[transition-state theory on HSE06-D3(BJ)//r²SCAN+rVV10] amorphous SiO2 with 4.1 OH per 100 Å² of surface, reaction O-H* + Hf(OtBu)4 → O-Hf(OtBu)3* + tBuOH (Hf(OtBu)4 = tetrakis(tert-butoxo)hafnium) at a full inhibitor layer of bis(dimethylamino)dimethylsilane (bound by SiMe2(NMe2)2 + H* → SiC4H12N* + C2H7N; 2.1 per nm²), less one molecule per cell,, 1.45 nm² cell, gas at 10 Pa (remark: not checked against measurements; crowded by its periodic images; one patch of a glass that a learned potential made; the reference layer relaxed to a lower form; the slab has a lower form; with estimated vibrations): activation energy for reaction out of the adsorbed state from the Arrhenius equation at 250 °C = 0.59 eV, log10 of the rate constant from the adsorbed state in s⁻¹ at 250 °C = 6.0